r²SCAN predicts that SrCaAuGa (R3m) has a formation enthalpy of -0.58 eV atom⁻¹.
PET-OMAD-S (machine-learned potential) gives MgGeAs2 (I-42d) a formation enthalpy of -0.23 eV atom⁻¹.
r2SCAN+SOC gives tetragonal TaVGe (No. 129) a formation enthalpy of -0.43 eV atom⁻¹.
SCAN predicts that orthorhombic Rb₃AuI₄ (No. 65) (remark: doubtful: it includes the strain energy of another functional's geometry) has a formation enthalpy of -1.31 eV atom⁻¹.
MS2 predicts that Cs2Na2TiTe4 (C222) (remark: doubtful: it includes the strain energy of another functional's geometry) has a formation enthalpy of -0.99 eV atom⁻¹.
r²SCAN predicts that hexagonal Re₃SnGe₂ (No. 191) has a formation enthalpy of 0.39 eV atom⁻¹.
PET-OMat-S (machine-learned potential) gives NiPt2Au9 (C2/m) a formation enthalpy of 0.02 eV atom⁻¹.
MACE-MPA-0 (machine-learned potential) predicts that tetragonal CrW₃Cu₄Al₄ (No. 107) has a formation enthalpy of -0.07 eV atom⁻¹.